DFT results

- monolayer SnO/Cr (110): r2SCAN+rVV10 with HSE06 band edges (remark: this method failed a lab check: a barrier's change between two contacts, against spectra) barrier height Φ$_{Bn}$ 1.654 eV, barrier height Φ$_{Bp}$ 2.334 eV
- tetragonal MoSi$_{2}$ (001)/cubic LiTl (100) junction: r2SCAN+rVV10 separation work 1.65 J m-2, shortest interatomic distance across the interface 2.42 Å, contact potential difference 1.85 eV
- hexagonal Nb$_{3}$Se$_{4}$ (10-10)/TaN (10-10) [P-6m2] junction: r2SCAN+rVV10 separation work 1.48 J m-2, shortest interatomic distance across the interface 2.04 Å, contact potential difference -1.85 eV
- rhombohedral Sb$_{2}$TeSe$_{2}$ (0001) grown on rhombohedral BaB$_{2}$O$_{4}$ (11-20): r2SCAN+rVV10 with HSE06 band edges valence band offset E$_{v}$(Sb$_{2}$TeSe$_{2}$) − E$_{v}$(BaB$_{2}$O$_{4}$) 2.22 eV, conduction band offset E$_{c}$(Sb$_{2}$TeSe$_{2}$) − E$_{c}$(BaB$_{2}$O$_{4}$) -4.00 eV
- cubic NdZn (111)/tetragonal Pa (101) junction: r2SCAN+rVV10 separation work 2.39 J m-2, shortest interatomic distance across the interface 2.81 Å, contact potential difference 0.14 eV
- I4/mcm AgAuF4(112) on R-3m KErTe2(0001): r2SCAN+rVV10 with HSE06 band edges (remark: 4f levels left out) valence band offset E$_{v}$(AgAuF$_{4}$) − E$_{v}$(KErTe$_{2}$) -2.09 eV, conduction band offset E$_{c}$(AgAuF$_{4}$) − E$_{c}$(KErTe$_{2}$) -1.44 eV
- tetragonal Hf$_{3}$Ge (110)/cubic GaP (110) interface: r2SCAN+rVV10 with HSE06 band edges (remark: this method failed a lab check: a barrier's change between two metals on one substrate) barrier height Φ$_{Bn}$ 1.20 eV, barrier height Φ$_{Bp}$ 1.01 eV
- Ru (0001)/CrB-type TaB (111): r2SCAN+rVV10 ideal work of separation (W$_{sep}$) 5.37 J m-2, work of adhesion W$_{ad}$ (at most 2γ_metal) 5.37 J m-2, angle of contact 49 °, metal–substrate distance 1.79 Å
- hexagonal ThNi$_{2}$ (10-10)/tetragonal ZnSb$_{2}$O$_{6}$ (101) junction: r2SCAN+rVV10 (remark: this method failed a lab check: work of separation) separation work 3.89 J m-2
- tetragonal BaTe$_{2}$ (101) grown on tetragonal ZnAl$_{2}$Se$_{4}$ (100): r2SCAN+rVV10 with HSE06 band edges valence band offset E$_{v}$(BaTe$_{2}$) − E$_{v}$(ZnAl$_{2}$Se$_{4}$) 1.51 eV, conduction band offset E$_{c}$(BaTe$_{2}$) − E$_{c}$(ZnAl$_{2}$Se$_{4}$) -0.64 eV
- trigonal GaPO$_{4}$ (0001)/hexagonal BaAgSb (0001) junction: r2SCAN+rVV10 separation work 2.28 J m-2, shortest interatomic distance across the interface 2.56 Å, dipole-induced potential shift at the interface 4.58 eV
- CuZn(110) on ZrSiO4(100) (zircon structure): r2SCAN+rVV10 (remark: this method failed a lab check: a work of adhesion's change between two substrates) ideal work of separation (W$_{sep}$) 0.74 J m-2, work of adhesion W$_{ad}$ (at most 2γ_metal) 0.74 J m-2, angle of contact 123 °
- orthorhombic In$_{4}$Se$_{3}$ (010) grown on tetragonal Mg$_{2}$NF (001): r2SCAN+rVV10 with HSE06 band edges valence band offset E$_{v}$(In$_{4}$Se$_{3}$) − E$_{v}$(Mg$_{2}$NF) 1.60 eV, conduction band offset E$_{c}$(In$_{4}$Se$_{3}$) − E$_{c}$(Mg$_{2}$NF) -1.45 eV
- Mo (110)/rutile-type SnO$_{2}$ (110): r2SCAN+rVV10 metal–substrate distance 1.51 Å
- monoclinic Al$_{2}$O$_{3}$ (100) grown on cubic GaSb (110): r2SCAN+rVV10 with HSE06 band edges valence band offset E$_{v}$(Al$_{2}$O$_{3}$) − E$_{v}$(GaSb) -3.42 eV, conduction band offset E$_{c}$(Al$_{2}$O$_{3}$) − E$_{c}$(GaSb) 2.60 eV
- Ir (111)/rutile-type OsO$_{2}$ (110): r2SCAN+rVV10 ideal work of separation (W$_{sep}$) 2.25 J m-2, work of adhesion W$_{ad}$ (at most 2γ_metal) 2.25 J m-2, angle of contact 103 °, metal–substrate distance 1.81 Å
- I4/mmm MoSi2(001) on Pnma Zr3N4(100): r2SCAN+rVV10 shortest interatomic distance across the interface 1.72 Å, dipole-induced potential shift at the interface 1.01 eV
- hexagonal Ru (0001)/tetragonal CdSnP$_{2}$ (110) junction: r2SCAN+rVV10 shortest interatomic distance across the interface 2.26 Å, dipole-induced potential shift at the interface 0.53 eV
- W(110) on SrF2(111) (fluorite structure): r2SCAN+rVV10 metal–substrate distance 2.19 Å
- cubic AuZn (111)/hexagonal MoSe$_{2}$ (0001) interface: r2SCAN+rVV10 with HSE06 band edges (remark: this method failed a lab check: a barrier's change between two metals on one substrate) barrier height Φ$_{Bn}$ 0.51 eV, barrier height Φ$_{Bp}$ 0.89 eV
- BaPt/a-SiO$_{2}$ stack: r2SCAN with HSE06 band edges (remark: a learned potential made the glass; doubtful) barrier height Φ$_{Bp}$ 6.368 eV
- ZrCu$_{5}$/Si (111) metal-semiconductor junction: r²SCAN specific interface energy γ$_{i}$ 0.28 J m-2
- tetragonal CoSn$_{2}$ (110)/rhombohedral InSe (0001) junction: r2SCAN+rVV10 (remark: this method failed a lab check: work of separation) separation work 0.27 J m-2
- Pt (111)/wurtzite-type ZnO (10−10): r2SCAN+rVV10 with HSE06 band edges barrier height Φ$_{Bn}$ 0.77 eV [measured: Pt on ZnO: Schottky barrier for electrons 0.75 eV (300 K)]
- I-42d MgGeAs2(110) on I-42d CdGeAs2(110), fit 3: r2SCAN+rVV10 with HSE06 band edges (remark: this method missed its lab check) valence band offset E$_{v}$(MgGeAs$_{2}$) − E$_{v}$(CdGeAs$_{2}$) -0.31 eV, conduction band offset E$_{c}$(MgGeAs$_{2}$) − E$_{c}$(CdGeAs$_{2}$) 0.75 eV
- crystalline Ta3HfC4 on amorphous Al2O3 with 7 O/nm² between them: r2SCAN with HSE06 band edges (remark: a learned potential made the glass; doubtful) barrier height Φ$_{Bp}$ 4.002 eV
- largely disordered Tl3Zr on amorphous Al2O3: r²SCAN (remark: a learned potential made the glass) vacuum WF of the gate electrode with the dielectric removed 3.598 eV, unrelaxed interfacial separation energy per unit area 1.448 J m-2
- monolayer WSe$_{2}$/RuAl (110): r2SCAN+rVV10 unrelaxed separation energy per unit area 1.163 J m-2, interlayer spacing at the contact 2.573 Å, work function Φ of the contact 4.847 eV, vacuum level (VL) shift due to the added sheet -0.545 eV
- tetragonal ZrSiS (001)/orthorhombic SrGd$_{2}$O$_{4}$ (001) interface: r2SCAN+rVV10 with HSE06 band edges (remark: this method failed a lab check: a barrier's change between two metals on one substrate; 4f levels left out) barrier height Φ$_{Bn}$ 2.57 eV, barrier height Φ$_{Bp}$ 2.52 eV
- cubic Nb$_{3}$Sn (110)/orthorhombic FeAs$_{2}$ (010) junction: r2SCAN+rVV10 (remark: this method failed a lab check: work of separation) separation work 4.23 J m-2
- crystalline Mo$_{3}$HfN$_{4}$/a-Al$_{2}$O$_{3}$ stack, with 7 O/nm² at the interface: r²SCAN (remark: a learned potential made the glass) vacuum WF of the gate electrode with the dielectric removed 4.836 eV
- tetragonal AgInSe$_{2}$ (101) grown on rhombohedral ZnPdF$_{6}$ (01-12): r2SCAN+rVV10 with HSE06 band edges valence band offset E$_{v}$(AgInSe$_{2}$) − E$_{v}$(ZnPdF$_{6}$) 2.98 eV, conduction band offset E$_{c}$(AgInSe$_{2}$) − E$_{c}$(ZnPdF$_{6}$) -0.04 eV